- Na2BaMgN2O8 in P-3, No. 147: MACE-MPA-0+D3(BJ) (machine-learned potential) C44 35.48 GPa, highest phonon frequency at q = 0 for the cell used in the calculation 1035 cm^-1, Hill-averaged Poisson ratio 0.274, polycrystalline longitudinal sound velocity 5.555 km/s, transverse sound velocity vt of the polycrystalline aggregate 3.101 km/s, θD^el 451.6 K
- Ba2TiTaO6 in P4/mmm, neutral O vacancy (next to 1 Ta and 1 Ti), 30-atom cell, from the pure elements: PBE formation energy 6.26 eV
- GaS in P63mc: r2SCAN+D3(BJ) harmonic average of the effective mass of holes over crystal directions 0.484 m0
- Mg2ZnO3 in P2_1/m, No. 11, neutral oxygen-site vacancy (next to 3 Mg and 3 Zn), relative to the pure elements, supercell of 24 atoms: PBEsol+D3(BJ) (remark: doubtful: it includes the strain energy of another functional's geometry) formation energy 5.67 eV
- In2AlP2As in P3m1, No. 156: PET-OMAD-S+D3(BJ) (machine-learned potential) lowest q = 0 optical phonon frequency ν_opt (minus sign if imaginary) 40.44 cm^-1
- MgLiSn(110) surface in F-43m, No. 216, slab thickness = 11.2 Å: PBEsol E_surf 0.36 J/m2
- Mo2Cr(110) surface in I4/mmm, No. 139, slab thickness = 8.7 Å: PBE (remark: doubtful) E_surf 2.78 J/m2
- Sc4SeS5, sheet: HSE06 computed max. energy gap near EF 2.107 eV, computed occupied-unoccupied gap 2.107 eV
- Si2CGe(11-20) surface in R3m, No. 160, slab thickness = 10.1 Å: MACE-MPA-0 (machine-learned potential) E_surf 0.62 J/m2
- Nb4CN2(100) surface in I4/mmm, No. 139, slab thickness = 8.9 Å: PBE DOS near EF (about ±0.2 eV) 0.515 states/eV per atom
- orthorhombic germanium monoselenide, free-standing 2D crystal, 2 layers thick: rVV10 cleaving energy 0.51 J/m2
- MgSnN2 (magnesium tin nitride) in P-6m2, No. 187, carbon atom occupying a nitrogen lattice site (next to 3 Mg and 2 Sn), 1 out of 16: revPBE (remark: doubtful: it includes the strain energy of another functional's geometry) substitution energy E_sub 3.56 eV